First-principles data

r²SCAN on HSE06 geometries gives Al on Hf's site next to N on O's site in HfO2 (Pca21) (charge +3, spin 1/2, on the O site with 3 Hf at a mean 2.10 Å, about C1 symmetry, nucleus: O with 1 N at 1.35 Å and 2 Hf at 2.21 to 2.29 Å, 1.35 Å from the atom with the most spin) (remark: the electron may be partly the host's own; in a test radical the isotropic part was over 25% off the all-electron value) an isotropic ¹⁷O HFCC of -20.3 MHz and an electron–nuclear dipolar coupling constant T for ¹⁷O (A∥ = A$_{iso}$ + 2T) of -22.5 MHz.
HSE06 gives a Sb atom occupying a N lattice site in AlN (spin magnetic moments of 3 and 2 μB in charge states +3 and +2, respectively) (remark: the spin is unsure; such values missed their lab check) a lattice relaxation energy in charge state +3, starting from the relaxed structure of charge state +2 of 0.64 eV, a Huang–Rhys factor for lattice relaxation after the charge-state change +2 → +3, evaluated in charge state +3 of 13, an effective vibrational quantum ħΩ at charge +3 along the generalized coordinate Q between charge states +3 and +2 of 41 meV, a lattice relaxation energy in charge state +2, starting from the relaxed structure of charge state +3 of 0.70 eV, a Huang–Rhys factor for lattice relaxation after the charge-state change +3 → +2, evaluated in charge state +2 of 13 and an effective vibrational quantum ħΩ at charge +2 along the generalized coordinate Q between charge states +3 and +2 of 44 meV.
HSE06 ΔSCF gives an O atom (bonded to 1 Ga at 1.89 Å, 2 Zn at 2.00 to 2.02 Å and 1 Hf at 2.32 Å; 2.8 Å from the defect's centre; 0.6 Å into the amorphous InGaZn4O7 from the interface) at an O vacancy with 2 N in place of 2 O beside it (charge 0; 1.1 Å into the amorphous InGaZn4O7 from the interface) in a stack of amorphous HfO2 on amorphous InGaZn4O7 (remark: atoms' shifts narrowly missed their lab check; one small model of the interface; includes a wider rearrangement of the stack) a ΔBE(O 1s) vs. the interior mean of defect-free amorphous InGaZn$_{4}$O$_{7}$ of -0.59 eV.
PBEsol predicts that interstitial Zn ($\mathrm{Zn_{i}}$) diffusion in CaF$_{2}$ (Fm$\bar{3}$m, No. 225) (path: the lowest for long-range travel, charge +2) (remark: not checked against measurements) has a diffusion barrier of 1.95 eV.
rev-vdW-DF2 predicts that the band of the Mo-H stretch of MoH bonded to two N and O (one mode per cell) at the reacting site after the step O-Mo(NMe2)3* → O-MoH(NMe2)2* + MeN=CH2 (earlier: Mo(NMe2)4 binds at O-H and loses NMe2 as HNMe2) on α-cristobalite SiO2(101) with 4.9 single silanols per nm² (1.6 nm² cell) (remark: such values missed their lab check in r2SCAN+rVV10; the product may have lower forms) has an ω$_{harm}$ of 1767 cm-1.
G0W0@ωB97X-D3(BJ)//ωB97X-D3(BJ) gives gaseous Fe(C2Me2)(CO)3 (name: (2-butyne)tricarbonyliron) (remark: not checked against measurements) a vertical ionization energy from occupied level 19 (counted from the HOMO, degenerate levels as one) of 25.0 eV and a vertical ionization energy from occupied level 20 (counted from the HOMO, degenerate levels as one) of 34.5 eV.
r2SCAN gives an O atom (bonded to 1 Ga and 2 Zn; 2.74 Å from the defect) at an O vacancy with one H 4.4 Å away (charge +1; as H on metal; the missing O was bonded to 2 Ga and 1 Zn; the metals nearest to the vacant site are Ga at 1.8 Å, Ga at 2.0 Å, Zn at 2.7 Å, Zn at 2.9 Å and Zn at 3.2 Å) in amorphous InGaZnO$_{4}$ generated with a cooling rate of 3 K/ps (remark: not checked against measurements; a learned potential made the glass; without the cell's charged background, about 0.2 eV higher per unit of positive charge; with the core hole its sign may differ) a ΔE$_{B}$(O 1s, initial state) with respect to the pristine-film O average of -0.07 eV and an initial-state chemical shift of the O 1s XPS binding energy from the same atom's defect-free value of 0.20 eV.
r2SCAN predicts that an O atom (bonded to 3 In and 1 Zn; 3.67 Å from the defect) at an O vacancy holding one H (charge +1; as H on metal; the missing O was bonded to 3 In; nearest metals In at 1.9 Å, In at 2.0 Å, In at 2.1 Å, Zn at 3.5 Å and In at 3.5 Å) in amorphous indium-zinc oxide (5:1 In:Zn) (remark: not checked against measurements; a learned potential made the glass; without the cell's charged background, about 0.2 eV higher per unit of positive charge; with the core hole its sign may differ) has a ΔE$_{B}$(O 1s, initial state) with respect to the pristine-film O average of -0.14 eV and an initial-state chemical shift of the O 1s XPS binding energy from the same atom's defect-free value of -0.21 eV.
r²SCAN+rVV10 gives a single Fe adatom at a close-packed step of Rh(100) (remark: this method missed its lab check on metal adatoms; the program warned about an electronic state; the slab's magnetism may be an artefact) an adsorption energy at the step foot, relative to the free atom (negative = bound) of -5.311 eV.
r²SCAN + spin-orbit coupling + a Boltzmann size-effect model predicts that Cu$_{2}$Lu (Imma, No. 74) (grain-boundary-free, perfectly rough surfaces (p = 0), orientationally averaged) (remark: not checked against measurements; its bulk resistivity comes from a calculation that missed its lab check) has a resistivity of a 5 nm wide square wire at 295 K of 49.4 μΩ-cm, a resistivity of a 10 nm wide square wire at 295 K of 35.1 μΩ-cm, a resistivity of a 20 nm wide square wire at 295 K of 28.0 μΩ-cm and a resistivity of a 50 nm wide square wire at 295 K of 23.8 μΩ-cm.
r2SCAN predicts that an O atom (bonded to 1 Ga and 3 Zn; 3.91 Å from the defect) at interstitial H (charge +1; as a hydroxyl; nearest metals Zn at 2.3 Å, Ga at 2.4 Å, Zn at 2.5 Å, Ga at 2.7 Å and Ga at 3.2 Å) in amorphous Ga-Zn oxide (Ga:Zn = 2:1) (remark: such values missed their lab check; a learned potential made the glass; includes a lasting rearrangement of the glass) has a ¹⁷O quadrupolar coupling constant C_Q of 1.77 MHz and a quadrupolar asymmetry of 0.76.
r²SCAN-D4//ωB97X-D3(BJ) predicts that the post-reactive complex in the gas-phase reaction of PtH$_{3}$F$_{3}$ with H$_{2}$ to give PtH$_{4}$F$_{2}$ and HF (triplet electronic state) (remark: not checked against measurements; a species has a lower, rearranged form; strong spin-orbit coupling is left out) has a H$_{rel}$ (298 K, separated reactants as zero) of -111.2 kJ/mol.
PBE0-D3(BJ)/SMD//B3LYP-D4 predicts that the aqueous cleavage of the Si-C bond of SiF$_{3}$-CH$_{2}$NH$_{2}$ (a cluster model of a low-k film, as made or after a plasma) by acid hydrolysis with H$_{3}$O⁺ (plus 3 explicit H2O, etchant conc. 1 M, proceeding associatively) (remark: this method missed its lab check; the change with temperature is unreliable) has a base-10 logarithm of the per-bond Eyring rate in s⁻¹ at 80 °C and an etchant concentration of 1 mol L⁻¹ of -5.8 and a base-10 logarithm of the per-bond Eyring rate in s⁻¹ at 160 °C and an etchant concentration of 1 mol L⁻¹ of -2.4.
r²SCAN on r²SCAN+rVV10 geometries predicts that a Si atom (in I2Si; bonded to 2 I, and to Ta of the surface) of reacted SiI4 (split into I2Si (on Ta) and 2 × I (on Ta)) on bare cubic TaN(100), distorted (coverage 0.65 per nm²) (remark: the thin slab distorts; the surface is metastable, as it has a lower form; other products may be lower) has an atoms-in-molecules (AIM) charge on Si in the ground state of 0.26 e, a final-state partial charge on Si from Bader analysis, including the charge of the core hole of -0.09 e and a screening electrons gained by the adsorbate with the core hole (Bader count, which overstates charge transfer) of 0.99.
HSEsol gives a Sc atom occupying a Mg lattice site adjacent to a vacant Mg site in MgO (most stable geometry for each charge state) (remark: not checked against measurements) a relaxation volume of the defect with charge 0 of 4.5 Å³.
RPBE on r²SCAN geometries predicts that Au diffusion via vacancies in CNb (Fm$\bar{3}$m, No. 225) (on the C sublattice, in a pair with one C vacancy) (remark: not checked against measurements; the ideal crystal is unstable in this method; activation energies built on it missed their lab check) has a migration barrier in all three dimensions of 3.12 eV and an energy of the highest solute–vacancy exchange transition state above the lowest-energy solute–vacancy pair of 2.91 eV.
optB88-vdW//rev-vdW-DF2 gives MoSi$_{2}$(s) formation via MoCl$_{4}$(g) + 10 SiH$_{2}$Cl$_{2}$(g) → MoSi$_{2}$(s) + 8 SiHCl$_{3}$(g) + 6 H$_{2}$(g) (remark: this method missed its lab check, putting depositions too far uphill) an electronic reaction energy ΔE$_{r}$ of -4.09 eV, a free energy of reaction, ΔG$_{r}$, at 200 °C and a partial pressure of 1 bar for each gas of -5.11 eV, a free energy of reaction, ΔG$_{r}$, at 300 °C and a partial pressure of 1 bar for each gas of -5.27 eV and a free energy of reaction, ΔG$_{r}$, at 400 °C and a partial pressure of 1 bar for each gas of -5.45 eV.
r2SCAN gives Re on W's site in WSi2 (I4/mmm) (remark: not checked against measurements; may not be converged with the cell's size) a Re impurity formation energy, referenced to bulk Re and bulk W of 0.00 eV.
BEEF-vdW on rev-vdW-DF2 geometries gives an ordered monolayer of the sulfonic acid C6H6O3S (R-SO3H → RSO3* + H*, R = phenyl, H* on a surface anion) on bare tetragonal SrTiO3(001), SrO-ended (packing density 3.3 molecules/nm², 1 per supercell) (remark: this kind of calculation missed its lab check; such changes were mostly too negative) a change in work function after coating, taken as the vacuum-level step with band bending neglected of 1.03 eV.
LC-ωPBE-D3(BJ)/SMD//B3LYP-D4 gives the aqueous cleavage of the Si-C bond of Si(OH)2F-CH2SiH3 (a cluster model of SiC or SiCO) by HF with H3O⁺ (3 further explicit waters, etchant at 1 mol/L, its parts already together, associative path) (remark: this method missed its lab check; the change with temperature is unreliable) a lg(k/s⁻¹) per bond from Eyring theory at 80 °C and c(preassociated etchant) = 1 mol/L of -11.7.
LAK on r²SCAN geometries predicts that an O atom (bonded to 4 In; 3.73 Å from the defect) at an O vacancy (charge +2; the missing O was bonded to 4 In; nearest metals In at 2.5 Å, In at 2.6 Å, In at 2.7 Å, In at 2.8 Å and Ga at 2.9 Å) in amorphous indium-gallium oxide (3:1 In:Ga) (remark: such values missed their lab check; a learned potential made the glass) has a ¹⁷O quadrupolar coupling constant C_Q of 2.20 MHz.
HSE06 on r²SCAN geometries gives an O atom (neighbours Ga at 1.86 Å (which has 4 O), Ga at 1.91 Å (4 O), In at 2.10 Å (5 O); 1.48 Å from the defect) at an O vacancy (charge +2; the missing O was bonded to 1 In and 2 Ga; nearest metals Ga at 1.9 Å, In at 2.0 Å, Ga at 2.2 Å, In at 2.9 Å and Ga at 3.6 Å) in non-crystalline In–Ga–Zn oxide with [In]:[Ga]:[Zn] = 2:3:1 (remark: such values missed their lab check; a learned potential made the glass; includes a lasting rearrangement of the glass) a ¹⁷O quadrupolar coupling constant C_Q of 4.53 MHz and a quadrupolar asymmetry of 0.43.
PBEsol on r²SCAN geometries gives Ga solute in CTi (Fm$\bar{3}$m, No. 225) (rich limits from the elemental reference phases or the onset of spontaneous vacancy formation, neglecting secondary compound phases) (remark: not checked against measurements) an activation energy for interstitial diffusion at equilibrium under Ti-rich conditions, referenced to the most stable site of 6.42 eV and an activation energy for interstitial diffusion at equilibrium under C-rich conditions, referenced to the most stable site of 5.75 eV.
r2SCAN gives a Ga atom (bonded to 5 O; 3.89 Å from the defect) at an O vacancy (charge 0; the missing O was bonded to 2 Ga and 1 Zn; nearest metals Ga at 1.6 Å, Ga at 1.7 Å, Zn at 2.6 Å, Ga at 3.0 Å and Ga at 3.3 Å) in amorphous gallium-zinc oxide (5:1 Ga:Zn) (remark: such values missed their lab check; a learned potential made the glass) a ⁷¹Ga QCC (C_Q) of -5.7 MHz and a quadrupolar asymmetry of 0.61.